First-principles data

Crystal & Symmetry & Theory & Long-wavelength index of refraction & ion-clamped dielectric constant & Refractive index n (λ = 589 nm) & Optical anisotropy Δn in the long-wavelength limit & Optical birefringence at 589 nm & Lowest photon energy with direct absorption coefficient α$_{dir}$ ≥ 1 μm⁻¹ [eV] \\
\hline
CaVMoO6 & Cc & r²SCAN+U shifted to the HSE06 gap & 2.17 & 4.69 & 2.27 & 0.297 & 0.355 & 2.69 \\
rhombohedral La1 Po2 Rb1 & R$\bar{3}$m, No. 166 & r²SCAN+rVV10 shifted to the HSE06 gap & 2.55 & 6.53 & 2.94 & 0.174 & 0.339 & 2.56 \\